Calculated properties

formula	space group	case	theory	VBM depth below vacuum [eV]
ZnCdMg$_2$Se$_4$	P3m1	(11$\bar{2}$0)-oriented surface, 6.3 Å thick	r2SCAN+D3(BJ)-ATM	6.13
perovskite RuYO$_3$	-	(100)-oriented surface, 8.7 Å thick	DFT-HSE06	5.11
Cs2Tl3Cl5	C2/m	(100) surface, 20.0 Å film	OFR2	5.17
BeP$_2$ (beryllium diphosphide)	P2$_1$/c	(001)-oriented surface, 6.9 Å thick	rSCAN	5.32
Sn$_3$CdTe$_4$	P4/mmm	(110)-oriented surface, 6.2 Å thick	TASK	3.94
CuBi3O6	P2/m	(110) surface, 12.6 Å film	vdW-DF3-opt2	5.44
NaAg2Cl3	I4/mmm	(100) surface, 3.9 Å film	DFT-HSE06	6.86
chalcopyrite CuGaTe2	I-42d	(110) surface, 4.2 Å film	DFT-HSE06	5.53
Zr$_2$Hf$_3$S$_2$Se$_8$	Cm	two-dimensional structure, N = 2 layers	TM	5.77
Al$_2$In$_3$N$_2$P$_3$	R3m	(11$\bar{2}$0)-oriented surface, 3.8 Å thick	optB88-vdW	5.65
wurtzite MgS	P63mc	(11-20) surface, 14.1 Å film	HSEsol	7.19
MgHgS2	Pmc21	(010) surface, 14.0 Å film	DFT-HSE06	6.83